Computed values

Hf3ZrN2 in C2/m by r2SCAN meta-GGA -> B_0 179 GPa
Na₂LiBa₄AgTe₄F₄ in P-4m2, tetragonal by r²SCAN+rVV10 -> B_0 41 GPa
Y₆RhTe₅ in C2/m, monoclinic by r²SCAN+rVV10 -> B_0 53 GPa
CuNi₉O₁₀ in P-1, triclinic by r²SCAN+U -> B_0 209 GPa
Sc₂PS in R-3m, rhombohedral by r2SCAN meta-GGA -> B_0 102 GPa
MgZnO₂ in Pmmn, orthorhombic by r²SCAN+rVV10 -> B_0 183 GPa
Y6Ni16Si7 in Fm-3m by r2SCAN meta-GGA -> B_0 152 GPa
Ba12TiO8(O2)6 in P4/nmm by r2SCAN meta-GGA -> B_0 82 GPa
HfTaCuGe₃Se in P4/nmm, tetragonal by r2SCAN meta-GGA -> B_0 134 GPa
Sc₄Ta₂B₆N₃ in P-3m1, trigonal by r2SCAN meta-GGA -> B_0 242 GPa
Ca₉In₁₀Si₁₂O₄₈ in F222, orthorhombic by r2SCAN meta-GGA -> B_0 141 GPa
LaRuH5 in Immm by r2SCAN meta-GGA -> B_0 73 GPa